an isolated pair of neutral N and W atoms, lowest electronic state found, classical scattering by the repulsive part of the potential, by centre-of-mass energy by scalar-relativistic r2SCAN (remark: not checked against measurements) → transport cross section at 100 eV 2.63 Å², transport cross section at 300 eV 1.66 Å², transport cross section at 1000 eV 0.856 Å², transport cross section at 3000 eV 0.409 Å²
neutral Be atom interacting with a neutral Pd atom in vacuum, lowest-lying state found, classical elastic scattering, repulsive part of the interaction, vs. relative kinetic energy by scalar-relativistic ωB97M-V (remark: not checked against measurements) → transport cross section at 100 eV 2.20 Å², transport cross section at 300 eV 1.22 Å², transport cross section at 1000 eV 0.545 Å², transport cross section at 3000 eV 0.230 Å²
neutral Mg atom interacting with a neutral Kr atom in vacuum, lowest-lying state found, classical elastic scattering, repulsive part of the interaction, vs. relative kinetic energy by scalar-relativistic MP2 (remark: not checked against measurements) → transport cross section at 100 eV 3.60 Å², transport cross section at 300 eV 1.95 Å², transport cross section at 1000 eV 0.957 Å², transport cross section at 3000 eV 0.433 Å²
neutral I atom interacting with a neutral Pt atom in vacuum, lowest-lying state found, classical elastic scattering, repulsive part of the interaction, vs. relative kinetic energy by scalar-relativistic MP2 (remark: not checked against measurements; less sure, as one determinant describes the pair poorly) → transport cross section at 3000 eV 1.26 Å²
an isolated pair of neutral B and Cr atoms, lowest electronic state found, classical scattering by the repulsive part of the potential, by centre-of-mass energy by scalar-relativistic CCSD(T) (remark: not checked against measurements) → transport cross section at 100 eV 1.78 Å², transport cross section at 300 eV 1.00 Å², transport cross section at 1000 eV 0.426 Å², transport cross section at 3000 eV 0.169 Å²
neutral Br atom interacting with a neutral Rh atom in vacuum, lowest-lying state found, classical elastic scattering, repulsive part of the interaction, vs. relative kinetic energy by scalar-relativistic LDA (remark: not checked against measurements) → transport cross section at 100 eV 4.44 Å², transport cross section at 300 eV 2.93 Å², transport cross section at 1000 eV 1.62 Å², transport cross section at 3000 eV 0.849 Å²
an isolated pair of neutral Si and Mn atoms, lowest electronic state found, classical scattering by the repulsive part of the potential, by centre-of-mass energy by scalar-relativistic PBE0 (remark: not checked against measurements) → transport cross section at 100 eV 2.98 Å², transport cross section at 300 eV 1.77 Å², transport cross section at 1000 eV 0.833 Å², transport cross section at 3000 eV 0.377 Å²
neutral P atom interacting with a neutral Ti atom in vacuum, lowest-lying state found, classical elastic scattering, repulsive part of the interaction, vs. relative kinetic energy by scalar-relativistic PBE0 (remark: not checked against measurements) → transport cross section at 100 eV 3.16 Å², transport cross section at 300 eV 1.88 Å², transport cross section at 1000 eV 0.849 Å², transport cross section at 3000 eV 0.375 Å²
neutral Ne atom interacting with a neutral P atom in vacuum, lowest-lying state found, classical elastic scattering, repulsive part of the interaction, vs. relative kinetic energy by scalar-relativistic LDA (remark: not checked against measurements) → transport cross section at 100 eV 2.19 Å², transport cross section at 300 eV 1.28 Å², transport cross section at 1000 eV 0.543 Å², transport cross section at 3000 eV 0.216 Å²
an isolated pair of neutral N and Sr atoms, lowest electronic state found, classical scattering by the repulsive part of the potential, by centre-of-mass energy by scalar-relativistic PBE0 (remark: not checked against measurements) → transport cross section at 100 eV 2.57 Å², transport cross section at 300 eV 1.53 Å², transport cross section at 1000 eV 0.714 Å², transport cross section at 3000 eV 0.312 Å²
an isolated pair of neutral Be and Bi atoms, lowest electronic state found, classical scattering by the repulsive part of the potential, by centre-of-mass energy by scalar-relativistic LDA (remark: not checked against measurements) → transport cross section at 100 eV 2.76 Å², transport cross section at 300 eV 1.54 Å², transport cross section at 1000 eV 0.710 Å², transport cross section at 3000 eV 0.309 Å²
neutral S atom interacting with a neutral Te atom in vacuum, lowest-lying state found, classical elastic scattering, repulsive part of the interaction, vs. relative kinetic energy by scalar-relativistic PBE0 (remark: not checked against measurements; the basis may hold a barely bound electron too tightly) → transport cross section at 3000 eV 0.644 Å²
an isolated pair of neutral Nb and Te atoms, lowest electronic state found, classical scattering by the repulsive part of the potential, by centre-of-mass energy by scalar-relativistic CCSD(T) (remark: not checked against measurements) → transport cross section at 100 eV 5.60 Å², transport cross section at 300 eV 3.49 Å², transport cross section at 1000 eV 1.90 Å², transport cross section at 3000 eV 1.03 Å²
neutral Ne atom interacting with a neutral Re atom in vacuum, lowest-lying state found, classical elastic scattering, repulsive part of the interaction, vs. relative kinetic energy by scalar-relativistic MP2 (remark: not checked against measurements) → transport cross section at 100 eV 3.33 Å², transport cross section at 300 eV 1.97 Å²
neutral Ar atom interacting with a neutral Ba atom in vacuum, lowest-lying state found, classical elastic scattering, repulsive part of the interaction, vs. relative kinetic energy by scalar-relativistic MP2 (remark: not checked against measurements) → transport cross section at 100 eV 5.23 Å², transport cross section at 300 eV 3.01 Å², transport cross section at 1000 eV 1.45 Å², transport cross section at 3000 eV 0.705 Å²
neutral O atom interacting with a neutral Ru atom in vacuum, lowest-lying state found, classical elastic scattering, repulsive part of the interaction, vs. relative kinetic energy by scalar-relativistic r2SCAN (remark: not checked against measurements) → transport cross section at 100 eV 2.45 Å², transport cross section at 300 eV 1.54 Å², transport cross section at 1000 eV 0.808 Å², transport cross section at 3000 eV 0.368 Å²
neutral Mn atom interacting with a neutral Rb atom in vacuum, lowest-lying state found, classical elastic scattering, repulsive part of the interaction, vs. relative kinetic energy by scalar-relativistic CCSD(T) (remark: not checked against measurements; less sure, as one determinant describes the pair poorly) → transport cross section at 100 eV 3.94 Å², transport cross section at 300 eV 2.41 Å², transport cross section at 1000 eV 1.30 Å², transport cross section at 3000 eV 0.651 Å²
neutral Cr atom interacting with a neutral Bi atom in vacuum, lowest-lying state found, classical elastic scattering, repulsive part of the interaction, vs. relative kinetic energy by scalar-relativistic LDA (remark: not checked against measurements) → transport cross section at 100 eV 4.93 Å², transport cross section at 300 eV 3.06 Å², transport cross section at 1000 eV 1.66 Å², transport cross section at 3000 eV 0.900 Å²
an isolated pair of neutral P and Te atoms, lowest electronic state found, classical scattering by the repulsive part of the potential, by centre-of-mass energy by scalar-relativistic r2SCAN (remark: not checked against measurements) → transport cross section at 100 eV 4.34 Å², transport cross section at 300 eV 2.54 Å², transport cross section at 1000 eV 1.31 Å², transport cross section at 3000 eV 0.622 Å²
neutral B atom interacting with a neutral Fe atom in vacuum, lowest-lying state found, classical elastic scattering, repulsive part of the interaction, vs. relative kinetic energy by scalar-relativistic r2SCAN (remark: not checked against measurements) → transport cross section at 100 eV 1.72 Å², transport cross section at 300 eV 0.980 Å², transport cross section at 1000 eV 0.430 Å², transport cross section at 3000 eV 0.174 Å²
neutral Y atom interacting with a neutral Pb atom in vacuum, lowest-lying state found, classical elastic scattering, repulsive part of the interaction, vs. relative kinetic energy by scalar-relativistic Hartree-Fock (remark: not checked against measurements) → transport cross section at 100 eV 5.91 Å², transport cross section at 300 eV 3.67 Å², transport cross section at 1000 eV 2.07 Å², transport cross section at 3000 eV 1.13 Å²
neutral Cl atom interacting with a neutral Sn atom in vacuum, lowest-lying state found, classical elastic scattering, repulsive part of the interaction, vs. relative kinetic energy by scalar-relativistic MP2 (remark: not checked against measurements; less sure, as one determinant describes the pair poorly) → transport cross section at 1000 eV 1.35 Å²
neutral Ru atom interacting with a neutral Pb atom in vacuum, lowest-lying state found, classical elastic scattering, repulsive part of the interaction, vs. relative kinetic energy by scalar-relativistic LDA (remark: not checked against measurements) → transport cross section at 100 eV 5.59 Å², transport cross section at 300 eV 3.67 Å², transport cross section at 1000 eV 2.11 Å², transport cross section at 3000 eV 1.19 Å²
neutral Al atom interacting with a neutral As atom in vacuum, lowest-lying state found, classical elastic scattering, repulsive part of the interaction, vs. relative kinetic energy by scalar-relativistic PBE0 (remark: not checked against measurements) → transport cross section at 100 eV 3.16 Å², transport cross section at 300 eV 1.83 Å², transport cross section at 1000 eV 0.925 Å², transport cross section at 3000 eV 0.425 Å²
neutral Ne atom interacting with a neutral Au atom in vacuum, lowest-lying state found, classical elastic scattering, repulsive part of the interaction, vs. relative kinetic energy by scalar-relativistic LDA (remark: not checked against measurements) → transport cross section at 100 eV 3.50 Å², transport cross section at 300 eV 2.13 Å², transport cross section at 1000 eV 1.10 Å², transport cross section at 3000 eV 0.547 Å²
neutral Na atom interacting with a neutral Xe atom in vacuum, lowest-lying state found, classical elastic scattering, repulsive part of the interaction, vs. relative kinetic energy by scalar-relativistic LDA (remark: not checked against measurements) → transport cross section at 100 eV 3.86 Å², transport cross section at 300 eV 2.25 Å², transport cross section at 1000 eV 1.12 Å²
an isolated pair of neutral Cl and Zn atoms, lowest electronic state found, classical scattering by the repulsive part of the potential, by centre-of-mass energy by scalar-relativistic r2SCAN (remark: not checked against measurements) → transport cross section at 100 eV 3.18 Å², transport cross section at 300 eV 1.87 Å², transport cross section at 1000 eV 0.985 Å², transport cross section at 3000 eV 0.470 Å²
neutral Pd atom interacting with a neutral Cd atom in vacuum, lowest-lying state found, classical elastic scattering, repulsive part of the interaction, vs. relative kinetic energy by scalar-relativistic CCSD(T) (remark: not checked against measurements) → transport cross section at 100 eV 5.28 Å², transport cross section at 300 eV 3.38 Å²
neutral Zn atom interacting with a neutral Pb atom in vacuum, lowest-lying state found, classical elastic scattering, repulsive part of the interaction, vs. relative kinetic energy by scalar-relativistic r2SCAN (remark: not checked against measurements) → transport cross section at 100 eV 4.81 Å², transport cross section at 300 eV 3.13 Å², transport cross section at 1000 eV 1.76 Å², transport cross section at 3000 eV 0.974 Å²
neutral I atom interacting with a neutral Bi atom in vacuum, lowest-lying state found, classical elastic scattering, repulsive part of the interaction, vs. relative kinetic energy by scalar-relativistic LDA (remark: not checked against measurements) → transport cross section at 100 eV 6.34 Å², transport cross section at 300 eV 4.11 Å², transport cross section at 1000 eV 2.38 Å², transport cross section at 3000 eV 1.32 Å²
neutral P atom interacting with a neutral Ta atom in vacuum, lowest-lying state found, classical elastic scattering, repulsive part of the interaction, vs. relative kinetic energy by scalar-relativistic LDA (remark: not checked against measurements) → transport cross section at 100 eV 3.91 Å², transport cross section at 300 eV 2.43 Å², transport cross section at 1000 eV 1.27 Å², transport cross section at 3000 eV 0.654 Å²
neutral B atom interacting with a neutral Al atom in vacuum, lowest-lying state found, classical elastic scattering, repulsive part of the interaction, vs. relative kinetic energy by scalar-relativistic r2SCAN (remark: not checked against measurements) → transport cross section at 100 eV 1.68 Å², transport cross section at 300 eV 0.808 Å², transport cross section at 1000 eV 0.318 Å², transport cross section at 3000 eV 0.105 Å²